{"formula": "silver copper gallium telluride AgCu₂GaTe₄", "sg": "Pmm2, no. 25", "xc": "HSE06", "calculated Eg [eV]": 0.0}
{"formula": "indium scandium gallium nitride In₂Sc₃GaN₆", "sg": "Pm, no. 6", "xc": "r²SCAN", "calculated Eg [eV]": 1.6}
{"formula": "Zr₃Cu₄SiGe", "sg": "P-6, no. 174", "xc": "HSE06", "calculated Eg [eV]": 0.0}
{"formula": "GaBiTe", "sg": "Pnma", "xc": "M06-2X", "calculated Eg [eV]": 3.1}
{"formula": "SO₂ (sulfur dioxide)", "sg": "Aea2, no. 41", "case": "under 3 GPa", "xc": "HSE06+D3", "calculated Eg [eV]": 3.9}
{"formula": "Gd-Rh-Al compound Gd₂Rh₃Al", "sg": "R-3m, no. 166", "xc": "PBEsol+SOC", "calculated Eg [eV]": 0.0}
{"formula": "Fe₂OTeCl₂", "sg": "Pmmn, no. 59", "case": "under 1 GPa", "xc": "HSE06", "calculated Eg [eV]": 0.0}
{"formula": "iridium molybdenum oxide IrMoO₅", "sg": "Amm2, no. 38", "case": "under 8 GPa", "xc": "revTPSS", "calculated Eg [eV]": 0.0}